Zr₃FeRh₂ (P4/mmm) by LAK (remark: doubtful: it includes the strain energy of another functional's geometry) → energy of formation -0.50 eV/atom
Au₄Sn (I4/m) by HSE06 hybrid DFT → energy of formation -0.03 eV/atom
CoAlO₃ (R-3) by r²SCAN+rVV10 → energy of formation -2.33 eV/atom
BaInGa₃ (I-4m2) by vdW-DF2 → energy of formation -0.42 eV/atom
CsRb₅Cl₂Br₄ (C2/m) by DFT-LDA (remark: doubtful: it includes the strain energy of another functional's geometry) → energy of formation -2.00 eV/atom
Rb₃Cr₃SeS₅ (Cm) by DFT-LDA (remark: doubtful: it includes the strain energy of another functional's geometry) → energy of formation -0.99 eV/atom
Rb2SnCd2Te4 (C2/m) by PET-OMAD-S (machine-learned potential) → energy of formation -0.61 eV/atom
BaPdGe₃ (I4mm) by HSE06 hybrid DFT (remark: doubtful: it includes the strain energy of another functional's geometry) → energy of formation -0.62 eV/atom
CuGaSe2 (P3m1) by rev-vdW-DF2 → energy of formation -0.36 eV/atom; vs measured: CuGaSe2 (I-42d): formation enthalpy = -316.6 kJ/mol
Sc2SbSe (P-6m2) by HSE06 hybrid DFT (remark: doubtful: it includes the strain energy of another functional's geometry) → energy of formation -1.43 eV/atom
ordered TiS₂Br₁.₅Cl₀.₅ (P1) by HSE06+D3(BJ) → energy of formation -1.29 eV/atom
Ga₂SbSe₄ (I4/m) by SCAN (remark: doubtful: it includes the strain energy of another functional's geometry) → energy of formation -0.38 eV/atom